O<sub>2</sub> on a single ruthenium adlayer on the (0001) face of rhenium with 1/4 of a monolayer of chemisorbed oxygen
functional: HSE06 (VASP, spin orbit: False)
O2 dissociation barrier: 0.13 eV
O2 dissociative adsorption energy: -3.54 eV
work function before O2 arrives: 5.17 eV

atomic oxygen on the Zr(0001) surface following a 13.2 L O<sub>2</sub> exposure at 300 K
functional: kinetic Monte Carlo on BEEF-vdW (VASP)
oxygen coverage: 0.89 ML

Σ3(112) twin boundary in Mo with S occupying interstitial position 1
functional: PET-MAD (a learned potential)
segregation energy per defect: -1.23 eV
boundary energy: -1.03 J/m²
excess volume: 1.06 Å

O/Pd(111) (ε = +3%)
functional: r2SCAN (VASP, four layers)
O adsorption energy at 1/4 ML: -1.72 eV
upright O vibration at 1/4 ML: 419 cm⁻¹

Si(001)/SiO<sub>2</sub> interface model A with Ge migrating along CH<sub>2</sub>-Si(IV)-O around site 7 (CH<sub>2</sub> substituted for one O, Si-O-Si angles 131° and 134°)
functional: HSE06
migration barrier: 0.65 eV

Ga impurity occupying Si site 6 in layer 2 of an amorphous Ti<sub>0.50</sub>Si<sub>0.50</sub> contact to Si (2 Ti and 4 Si neighbors, wide sample 3)
functional: a tunnelling model on HSE06+SOC
log10 of the contact resistivity in Ω cm²: -8.19

Σ = 11 (113) grain boundary in rhodium modeled in a 2-fold cell with an interstitial nitrogen impurity at site 1
functional: r2SCAN
segregation energy per defect: -0.43 eV
boundary energy: 0.22 J/m²
excess volume: 0.336 Å
specific resistance: 0.29 fΩ m²

tin replacing silicon at site 1 (surrounded by 1 Ge and 3 Si) in atomic layer 4 of sample 4 of an amorphous Ti<sub>0.33</sub>(Si,Ge)0.67 contact on Si<sub>0.5</sub>Ge<sub>0.5</sub>
functional: r2SCAN (our DFT code, on VASP's structure, k points: 4, spin orbit: False)
segregation energy from the bulk: -0.01 eV
shift of the electron barrier: 0.007 eV

a Σ13(320) grain boundary in Ir with Cl for its roomy atom
functional: r2SCAN
segregation energy per defect: -3.27 eV
excess volume: 1.21 Å

P for Si in plane 1 (site 1, with 3 Ge and 1 Si as neighbours) at a contact of amorphous Ti0.50(Si,Ge)0.50 on Si0.5Ge0.5, sample 15
functional: HSE06+SOC
segregation energy from the bulk: -0.85 eV
shift of the electron barrier: -0.418 eV

the insertion of B(OH) into H3Si-SnH3
functional: ωB97M-V (PySCF)
insertion barrier: 56.41 kJ/mol

indium dopant replacing germanium at site 3 of atomic plane 3 (coordinated by 2 Ge and 2 Si) at the interface between Si<sub>0.5</sub>Ge<sub>0.5</sub> and amorphous Ti<sub>0.50</sub>(Si,Ge)0.50, sample 10
functional: r2SCAN (VASP, unrelaxed, spin orbit: False)
segregation energy from the bulk: -0.47 eV
shift of the electron barrier: 0.392 eV

Si/amorphous Ti<sub>0.50</sub>Si<sub>0.50</sub> interface (sample 14) with Se in place of Si at site 2 of layer 2 (neighboring atoms: 2 Ti and 3 Si)
functional: r2SCAN (VASP, relaxed, k points: 4)
segregation energy from the bulk: -1.46 eV
shift of the electron barrier: 0.142 eV
volume added by the dopant: -5.28 Å³

Sb_Ge at film site 6 of the a-Ti<sub>0.50</sub>(Si,Ge)0.50/Si<sub>0.5</sub>Ge<sub>0.5</sub> contact (wide sample 4, neighbors: 5 Ti, 1 Ge, 1 Si)
functional: r2SCAN
volume added by the dopant: 4.71 Å³
energy left once the dopant is taken out: -0.00049 eV
volume change left once the dopant is taken out, in size: 0.086 Å³

Σ9(221) grain boundary in Cu with S at interstitial site 1
functional: LDA (SIESTA, on a learned potential's structure, basis: double-ζ polarised, mesh ang: 28, transmission mesh ang: 130)
specific resistance: 0.743 fΩ m²

O adsorbed on monolayer Tc on Pt(111) under +4% strain
functional: the mean of r2SCAN and BEEF-vdW
O adsorption energy at 1/4 ML: -4.11 eV
O adsorption energy from 1/4 to 1/2 ML: -3.58 eV
energy of swapping the top two layers under oxygen: 0.53 eV/atom

the reaction of HF with H2Si in an H-capped Si3O3 ring
functional: MP2 (PySCF, basis: jun-cc-pV(Q+d)Z)
barrier: 0.770 eV

P substituting for Ge on the film side of the interface between Ge and amorphous Ti<sub>0.50</sub>Ge<sub>0.50</sub> (sample 1, site 3, coordinated by 5 Ti and 2 Ge)
functional: r2SCAN (VASP, unrelaxed, k points: 4)
segregation energy from the bulk: -1.01 eV
shift of the electron barrier: -0.027 eV

atomic oxygen on the Ti(0001) surface following a 1000 L O<sub>2</sub> exposure at 250 K
functional: r2SCAN (VASP)
adsorption energy of the last O atoms: -4.74 eV
mean O adsorption energy: -5.74 eV

oxygen migration along O–Si⁴⁺–O in amorphous SiO<sub>2</sub> (model B, site 1, Si–O–Si angles of 117° and 130°)
functional: r2SCAN (VASP, relaxed, arrangements: 3)
energy change in the hop: -0.08 eV

a Σ5(310) grain boundary in Mo with O in hole 1, in a 2-fold cell
functional: r2SCAN
segregation energy per defect: -2.18 eV
boundary energy: 0.73 J/m²
excess volume: 0.346 Å

Si hopping along Si⁰-Si²⁺-NH(for O) at a Si(001)/SiO2 interface, model A (entry 19: Si-Si 2.35 Å, Si-O-Si 139°)
functional: r2SCAN (CP2K, relaxed, arrangements: 3, force limit: 0.02, mesh: 4)
energy change in the hop: -0.630 eV

As atom jumping along the 146° Si³⁺–O–Si³⁺ linkage at site 21 of a roughened Si(001)–SiO<sub>2</sub> interface
functional: r2SCAN (CP2K, relaxed, arrangements: 3, cutoff ry: 1400, force limit: 0.02, spin orbit: False)
formation energy relative to the atom in crystalline Si: 3.80 eV

Br hopping along Si³⁺-Si³⁺-O in amorphous SiO2 with an oxygen vacancy (entry 3: Si-Si 2.32 Å, Si-O-Si 119°)
functional: HSE06 (CP2K, on relaxed structures)
formation energy relative to the atom in crystalline Si: -2.11 eV

B for Si in plane 2 (site 4, with 1 Ti and 4 Si as neighbours) at a contact of amorphous Ti0.33Si0.67 on Si, sample 1
functional: HSE06+SOC
segregation energy from the bulk: -0.7 eV
shift of the electron barrier: 0.192 eV

O adsorbed on monolayer Al on Au(111) under +2% strain
functional: the mean of r2SCAN and BEEF-vdW
O adsorption energy from 1/2 to 1 ML: -5.83 eV
energy of swapping the top two layers under oxygen: 1.8 eV/atom

Rh Σ5(210) GB with Cl substituting for Rh at the expanded site
functional: r2SCAN
segregation energy per defect: -2.13 eV
boundary energy: -0.64 J/m²
excess volume: 1.69 Å
specific resistance: 0.665 fΩ m²

Si¹⁺–Si³⁺–O diffusion pathway for boron in Si(001)/SiO<sub>2</sub> interface model A (entry 6, d_Si–Si = 2.38 Å, θ_Si–O–Si = 134°) in the +1 charge state
functional: PET-MAD (a learned potential)
migration barrier: 1.81 eV

As for Si in plane 4 (site 1, with 4 Si as neighbours) at a contact of amorphous Ni0.50Si0.50 on Si, sample 1
functional: HSE06+SOC
segregation energy from the bulk: -0.56 eV
shift of the electron barrier: -0.858 eV

atomic oxygen on the Co(0001) surface following a 3 L O<sub>2</sub> exposure at 350 K
functional: kinetic Monte Carlo on BEEF-vdW (VASP)
oxygen coverage: 0.33 ML

sulfur migrating along Si⁰-Si²⁺-O (entry 10, with 2.40 Å Si-Si bond and 135° Si-O-Si angle) at the model C interface between (110) silicon and SiO<sub>2</sub>
functional: HSE06 (VASP, on relaxed structures, arrangements: 3, test path: True)
migration barrier: 2.78 eV

Ru (10-11) grain boundary
functional: LDA (VASP, on a learned potential's structure, mesh ang: 45)
boundary energy: 0.63 J/m²